Computed values

r2SCAN meta-GGA gives a (001) slab of LaCuOTe [P4/nmm] (terminated by half a layer of Cu over Te) a surface relaxation Δz of the outer Cu atoms (relative to the slab center, outward positive) of -0.97 Å.
r2SCAN meta-GGA gives a (10$\bar{1}$0) slab of BaGaGe [P6$_3$/mmc] (terminated by 0.5 Ba (out of 2 Ba) over Ga (out of GaGe), Ge (out of GaGe), 1.5 Ba (out of 2 Ba) and GaGe) a surface relaxation Δz of the outer Ba atoms (relative to the slab center, outward positive) of 0.09 Å.
r²SCAN+U predicts that a (10$\bar{1}$4) slab of Y$_3$Mn$_2$Sb$_3$O$_{14}$ [R$\bar{3}$m] (terminated by half a layer of O over 3 O, from the bulk band edges) has an E$_{vac}$ − E$_{CBM}$ of 4.10 eV.
HSE06 hybrid DFT predicts that Ni diffusing interstitially in wurtzite AlN (q=+2, unpaired electrons: 2) (remark: this method missed its lab check) has a migration barrier in the (0 0 1) plane of 1.90 eV.
r²SCAN with HSE06 band edges gives the point defect Nb$_{\mathrm{Ti}}$ in Mg$_2$Ti$_3$O$_8$ [P6$_3$mc] (remark: further charges may be stable) a number of unpaired electrons in the +1 charge state of 0.00 and a number of unpaired electrons in the 0 charge state of 1.
r²SCAN with HSE06 band edges gives the point defect Si$_{\mathrm{As}}$ in chalcopyrite BeSiAs$_2$ [I$\bar{4}$2d] a transition level ε(0/-) measured from the VBM of 0.23 eV and a transition level ε(0/-) measured down from the CBM of 1.42 eV.
r²SCAN with HSE06 band edges gives the point defect Mg$_{\mathrm{Nd}}$ in NdMoO$_4$Br [P$\bar{1}$] (site 2i at 0.14 0.13 0.73, in the growth that favours it most) (remark: further charges may be stable) a charge-state +1 formation energy (E$_F$ at the VB maximum) of 2.13 eV, a charge-state 0 formation energy (E$_F$ at the VB maximum) of 2.03 eV and a charge-state -1 formation energy (E$_F$ at the VB maximum) of 3.53 eV.
HSE06 hybrid DFT predicts that the point defect Al$_{\mathrm{Si}}$ in sinoite (Si$_2$ON$_2$) (remark: further charges may be stable) has an emission linewidth at room temperature for electron capture by the 0 charge state of 0.77 eV.
r²SCAN with HSE06 band edges gives the point defect O$_{\mathrm{i}}$ in reidite (ZrSiO$_4$) [I4$_1$/a] an emission linewidth at room temperature for electron capture by the +1 charge state of 0.73 eV.
r2SCAN meta-GGA predicts that a (111) slab of Ca$_2$Zn$_3$Si [Fmmm] (terminated by 2 Zn over 2 Ca) has a work function Φ of 3.30 eV.
HSE06 hybrid DFT gives Ge migration by the vacancy mechanism in Y2O3 [Ia-3] (bixbyite, on Y's site, paired with a vacancy of Y, charge -2) an energy barrier for three-dimensional migration of 2.50 eV and a maximum E$_{saddle}$ among steps that move the dopant of 2.04 eV.
r²SCAN+rVV10 predicts that C$_{18}$H$_{18}$Bi$_2$Br$_6$S$_4$ [P$\bar{1}$] has a theoretical E$_{gap}$ of 2.43 eV.
r2SCAN meta-GGA gives a (100) slab of Bi$_2$Cu$_3$O$_8$ [P2$_1$/c] (terminated by O over O and Bi) a surface relaxation Δz of the outer O atoms (relative to the slab center, outward positive) of -0.07 Å.
r2SCAN meta-GGA predicts that a (010) slab of Ba$_3$AlO$_4$F [Pnma] (terminated by Ba over O) has an E$_{surf}$ of 0.62 J/m².
r²SCAN+rVV10 with HSE06 band edges predicts that the point defect S$_{\mathrm{Bi}}$ in AcBi$_3$S$_6$ [P2$_1$/m] (site 2e at 0.34 0.25 0.9, in the growth that favours it most) (remark: further charges may be stable) has an E$_{form}$ (E$_F$ at midgap) of 2.07 eV.
r2SCAN meta-GGA predicts that a (10$\bar{1}$0) slab of RhCu$_2$ [P$\bar{3}$m1] (terminated by Cu over Rh) has a mean tensile surface stress (τ$_{11}$ + τ$_{22}$)/2 of 1.0 N/m.